crystal  symmetry  case  theory  remark  result
V8Sn  I4/mmm  (101) surface, 8.6 Å film  r2SCAN+SOC  -  N(E) within ~0.2 eV of EF 1.058 states/eV per atom
YV2Al4  I4/mmm  (101) surface, 12.3 Å film  PBEsol  -  N(E) within ~0.2 eV of EF 0.871 states/eV per atom
Hf3Se  I-4  (110) surface, 15.3 Å film  PBEsol  -  N(E) within ~0.2 eV of EF 0.818 states/eV per atom
Ir5Sc4Ti  P4/mmm, No. 123  (110) slab, thickness t = 8.7 Å  r2SCAN  -  N(E) within ~0.2 eV of EF 0.655 states/eV per atom
In6LaNi4  I-42m, No. 121  (001) slab, thickness t = 4.7 Å  HISS  -  N(E) within ~0.2 eV of EF 0.344 states/eV per atom
NiPdSn4  P21/c, No. 14  (010) slab, thickness t = 10.4 Å  r2SCAN+rVV10  doubtful: the cells may differ in a second way, such as a distortion that only some of them made, so their differences needn't come from the stated change  N(E) within ~0.2 eV of EF 0.363 states/eV per atom
AuIrTi  -  (100) thin film, ≈13-Å-thick layer with the outermost Au substituted by Pt, indices in the ordered crystal's lattice basis  WC  doubtful  N(E) within ~0.2 eV of EF 0.812 states/eV per atom
Al2SrZn2  -  (100) thin film, ≈8-Å-thick layer with the outermost Al substituted by In, indices in the ordered crystal's lattice basis  r2SCAN  doubtful  N(E) within ~0.2 eV of EF 0.526 states/eV per atom
In4PdPt2  -  (10-11) thin film, ≈7-Å-thick layer with the outermost In substituted by Mg, indices in the ordered crystal's lattice basis  r2SCAN  doubtful  N(E) within ~0.2 eV of EF 0.375 states/eV per atom
Al4RhRu3  P4/mmm, No. 123  (110) slab, thickness t = 8.4 Å  r2SCAN+SOC  -  N(E) within ~0.2 eV of EF 0.712 states/eV per atom
Ni3Si4  C2/m  (001) surface, 9.0 Å film  LDA  -  N(E) within ~0.2 eV of EF 0.288 states/eV per atom
AlCuPt  F-43m, No. 216  (110) slab, thickness t = 6.1 Å  PBEsol  -  N(E) within ~0.2 eV of EF 0.315 states/eV per atom
Al2NiSc  Cmcm, No. 63  (001) slab, thickness t = 6.6 Å  HSE06  -  N(E) within ~0.2 eV of EF 0.530 states/eV per atom
GaRh3  Pm-3m, No. 221  (311) slab, thickness t = 11.4 Å  r2SCAN+SOC  -  N(E) within ~0.2 eV of EF 1.158 states/eV per atom
AgRh2Sn4  R-3m, No. 166  (10-11) slab, thickness t = 3.6 Å  PBEsol  -  N(E) within ~0.2 eV of EF 0.712 states/eV per atom
Ru2SiW  P4/mmm, No. 123  -  PBEsol  -  N(E) within ~0.2 eV of EF 0.561 states/eV per atom; average Fermi velocity 5.381 10⁵ m/s; Hill shear modulus 152.6 GPa; VRH-averaged elastic modulus E 393.7 GPa; c11 561.8 GPa; c12 138.6 GPa
BiInRh  F-43m, No. 216  (110) slab, thickness t = 20.5 Å  r2SCAN+SOC  -  N(E) within ~0.2 eV of EF 0.475 states/eV per atom
Fe3Si4  C2/m, No. 12  (010) slab, thickness t = 3.6 Å  PBEsol  -  N(E) within ~0.2 eV of EF 0.790 states/eV per atom; spin polarization around the Fermi energy -29.63 %; highest spin magnetic moment among all atomic sites 2.014 Bohr magnetons
Al3Dy  -  (111) thin film, ~7 Å thick, outermost Dy replaced by La  PBEsol  -  N(E) within ~0.2 eV of EF 1.203 states/eV per atom; highest spin magnetic moment among all atomic sites 4.763 Bohr magnetons
Sr3Pd2As3  Cmcm  (010) surface, 11.2 Å film  r2SCAN  -  N(E) within ~0.2 eV of EF 0.509 states/eV per atom
BiSc2Se  R-3m, No. 166  (10-10) slab, thickness t = 5.7 Å  HSE06  -  N(E) within ~0.2 eV of EF 0.329 states/eV per atom
Ti2AlC  R3m  (11-20) surface, 6.1 Å film  r2SCAN  -  N(E) within ~0.2 eV of EF 0.782 states/eV per atom
CoNi2Pt2Si4  -  (11-20) thin film, approximately 8 Å thick  PBEsol  -  N(E) within ~0.2 eV of EF 0.647 states/eV per atom
Fe5NbV4  P4/mmm, No. 123  -  r2SCAN  doubtful  N(E) within ~0.2 eV of EF 0.809 states/eV per atom; spin polarization around the Fermi energy 22.33 %; Hill shear modulus 82.26 GPa; VRH-averaged elastic modulus E 201.6 GPa; c11 229.7 GPa; c12 60.12 GPa
Mo3Ta  P4/nmm, No. 129  -  HSE06  -  N(E) within ~0.2 eV of EF 0.296 states/eV per atom
Bi4Ti  P4/mcc, No. 124  (100) slab, thickness t = 13.9 Å  HSE06  doubtful  N(E) within ~0.2 eV of EF 0.592 states/eV per atom
Ga2PdY  Cmcm, No. 63  (010) slab, thickness t = 5.0 Å  r2SCAN  -  N(E) within ~0.2 eV of EF 0.661 states/eV per atom
GaIn3Mg4  P4/mmm, No. 123  -  r2SCAN+rVV10  -  N(E) within ~0.2 eV of EF 0.337 states/eV per atom
Cu2Sc2Sn  P4/mbm, No. 127  (100) slab, thickness t = 10.6 Å  HSE06  doubtful  N(E) within ~0.2 eV of EF 0.567 states/eV per atom
Al2AsP  R-3m, No. 166  -  r2SCAN  -  N(E) within ~0.2 eV of EF 0.277 states/eV per atom
Ag2Ba3Sn2  C2/m, No. 12  -  PBEsol  -  N(E) within ~0.2 eV of EF 0.609 states/eV per atom; Hill shear modulus 13.79 GPa; VRH-averaged elastic modulus E 36.22 GPa; Poisson's ratio from the Hill-averaged bulk and shear moduli 0.313; polycrystalline P-wave velocity 2.895 km s⁻¹; polycrystalline shear wave velocity 1.510 km s⁻¹
Au2Ge2Sr3  -  (001) thin film, ≈14-Å-thick layer with the outermost Sr substituted by Na, indices in the ordered crystal's lattice basis  r2SCAN  -  N(E) within ~0.2 eV of EF 0.570 states/eV per atom